ωB97M-V//r2SCAN+rVV10 gives the reaction Ge-H* + SiH2Cl2 → Ge-SiH2Cl* + HCl on Ge(100)-(2×1):H with one H per dimer atom (1.28 nm² supercell) (remark: r2SCAN+rVV10 missed its lab check on barriers) an activation barrier (from the adsorbed state) of 1.97 eV and a transition-state energy (relative to the separated reactants) of 1.56 eV. HSE06-D3(BJ)//r2SCAN+rVV10 gives the reaction Cl* + BuSH → SBu* + HCl (BuSH = butanethiol) on Cl-covered α-cristobalite SiO2(101) (Cl coverage 4.9 nm⁻²) (1.63 nm² supercell) (remark: r2SCAN+rVV10 missed its lab check on barriers) an activation barrier (from the adsorbed state) of 1.42 eV and a transition-state energy (relative to the separated reactants) of 0.94 eV. RPBE//r2SCAN+rVV10 predicts that the reaction GeH3* → GeH2* + H* (decomposition of an adsorbed fragment; the group's H moves to a surface Si atom that is three or more bonds from its site, and its Ge atom bonds to a surface Si atom that is two bonds from its site) at the two atoms of one dimer (Si-GeH3 and Ge-H) on otherwise unpassivated Si(001)-(2×1) (2.36 nm² surface cell) (remark: r2SCAN+rVV10 missed its lab check on barriers; a bare dimer is flat rather than buckled in some state; a lower path may exist; a spin crossing wasn't calculated; a structure isn't fully relaxed; other bonds change too; the saddle covers only part of the step) has an activation barrier of 0.92 eV. optB88-vdW//r2SCAN+rVV10 gives the reaction N-H* + SiMe3(NMe2) → N-SiMe3* + HNMe2 (SiMe3(NMe2) = (dimethylamino)trimethylsilane) on amorphous Si3N4 slab terminated by F (4.3 per nm²) and NH (4.3 per nm²) (1.16 nm² supercell) (remark: r2SCAN+rVV10 missed its lab check on barriers; its edge-sharing tetrahedra may be unusually reactive; one patch of a glass that a learned potential made; the slab has a lower form) an activation barrier (from the adsorbed state) of 1.13 eV and a transition-state energy (relative to the separated reactants) of 0.22 eV. rev-vdW-DF2//r2SCAN+rVV10 predicts that the reaction O-H* + O-Si(SiCl3)Cl2* → (O)2Si(SiCl3)Cl* + HCl (later ligand exchange; following O-H* + Si2Cl6 → O-Si(SiCl3)Cl2* + HCl; the grafted Si is bonded to one O of the surface; SiCl3 = trichlorosilyl) on 2×1-reconstructed Si(100) with OH and H sharing each dimer and no alternation of the OH side along the row (1.18 nm² surface cell) (remark: r2SCAN+rVV10 missed its lab check on barriers; may be largely strain) has an activation barrier of 1.08 eV and a reverse barrier (from the adsorbed products) of 0.29 eV. PBE0-D3(BJ) on r2SCAN+rVV10 geometries predicts that the reaction Si-O + NH3 → Si-NH2 + H-O of one molecule with one Si-O bond in amorphous SiOₓ with x = 1.75 (modelled as Si40O70) (at one 1.61 Å bond picked as typical, with the attacked Si bonded to 4 O, and the leaving O to 2 Si at an angle of 142° to the bond) (remark: barely checked against measurements; the glass is a bond-switching model; other bonds change too; probably about 0.2 eV too low, to judge by coupled cluster on molecules; includes the molecule's move from another atom, where it may react more easily) has an activation barrier (from the molecule's lowest state beside the bond) of 2.13 eV. HSE06-D3(BJ)//r2SCAN+rVV10 gives the ligand transfer O* + NbF5 → O-NbF4* + F*, which hands F to a top Ti atom (originally bonded to 5 O) on bare rutile TiO2(110) (1.15 nm² cell) (remark: not checked against measurements; a higher saddle may lie on the way; sensitive to the slab's thickness) an activation barrier (from the adsorbed state) of 0.01 eV, a transition-state energy (relative to the separated reactants) of -1.96 eV, a reverse barrier of 0.13 eV and an overall barrier (largest rise from any state to a later one) of 0.01 eV. optB88-vdW//r2SCAN+rVV10 predicts that the reaction C2H5O* → C2H4O + H* at a full inhibitor layer of ethanol (bound by EtOH → C2H5O* + ½ H2; 5.7 per nm²) on bare Ru(0001) (1.57 nm² cell) (remark: r2SCAN+rVV10 missed its lab check on layers' densities and losses) has an activation barrier of 0.67 eV, a reaction energy (to the adsorbed products) of 0.07 eV, a reaction energy (to the separated products) of 1.29 eV and a desorption energy of the gaseous product of 1.22 eV. r2SCAN+rVV10 predicts that the reaction SiMe3(NEt2) → SiMe3* + NEt2* (SiMe3(NEt2) = (diethylamino)trimethylsilane) on a-Al2O3 slab with 7.2 surface OH per nm² (1.11 nm² supercell) (remark: this method missed its lab check on barriers; one patch of a glass that a learned potential made; the slab has a lower form) has an activation barrier (from the adsorbed state) of 1.45 eV and a transition-state energy (relative to the separated reactants) of 0.36 eV. optB88-vdW//r2SCAN+rVV10 gives the reaction C3H9Si* + H2O → C3H10OSi + H* at a full inhibitor layer of chlorotrimethylsilane (bound by SiMe3Cl + H* → SiC3H9* + HCl; 2.5 per nm²) on a-HfO2 slab with 6.7 surface OH per nm² (1.19 nm² supercell) (remark: r2SCAN+rVV10 missed its lab check on layers' densities and losses; one patch of a glass that a learned potential made) an activation barrier (from the adsorbed state) of 2.12 eV, a transition-state energy (relative to the separated reactants) of 1.17 eV, a reaction energy (from the separated reactants to the adsorbed products) of -0.35 eV, a reaction energy (from the separated reactants to the separated products) of 0.55 eV and a desorption energy of the gaseous product of 0.90 eV. r2SCAN+rVV10 predicts that the reaction H* + H* → H2(g) (recombinative desorption) at two bonded surface atoms (Ga-H and N-H) on otherwise adsorbate-free GaN(10-10) surface (1.32 nm² surface cell) (remark: this method missed its lab check on barriers) has an activation barrier of 2.47 eV and a reverse barrier (from the adsorbed products) of 0.70 eV. r2SCAN+rVV10 predicts that the reaction [C5H8O2]H* + RuO4 → [C5H8O2]ORuO2(OH)* at a full inhibitor layer of pivalic acid (bound by tBuCOOH → C5H9O2* + ½ H2; 3.9 per nm²) on clean TiN(100) surface (1.78 nm² supercell) (remark: not checked against measurements; an unconfirmed saddle; its electronic state is in doubt; the adsorbed precursor is ionized, so this holds only at about one per cell; the reference layer relaxed to a lower form) has an activation barrier (from the adsorbed state) of 1.52 eV. r2SCAN+rVV10 predicts that the reaction RuO4 → RuO3* + O* on Pt (111), bare (1.07 nm² supercell) (remark: this method missed its lab check on barriers; a structure isn't fully relaxed) has an activation barrier (from the adsorbed state) of 0.60 eV.